With r²SCAN+rVV10 with HSE06 band edges, we obtain for C2/c LiTa3O8(110) on P2/c InTaO4(110) a valence band offset ΔEv (positive if lower in InTaO4) of -0.213 eV and a conduction band offset ΔEc (positive if lower in InTaO4) of -0.667 eV.

With r²SCAN+rVV10 with HSE06 band edges, we obtain for the Ca4As2O(101) [I4/mmm]/RbHoS2(11-20) [R-3m] interface, fit 2 (remark: 4f levels left out) a valence band offset ΔEv (positive if lower in RbHoS2) of 1.79 eV and a conduction band offset ΔEc (positive if lower in RbHoS2) of 0.497 eV.

Calculations on the HfO2(101) [P4_2/nmc]/ZrGeO4(112) [I4_1/a] interface, fit 2 with r²SCAN+rVV10 with HSE06 band edges yield a valence band offset ΔEv (positive if lower in ZrGeO4) of -0.0353 eV and a conduction band offset ΔEc (positive if lower in ZrGeO4) of 0.447 eV.

Calculations on the GaSb(111)A [F-43m]/MoS2(0001) [P6_3/mmc] interface with r²SCAN+rVV10 with HSE06 band edges yield a valence band offset ΔEv (positive if lower in MoS2) of 0.682 eV and a conduction band offset ΔEc (positive if lower in MoS2) of -0.150 eV.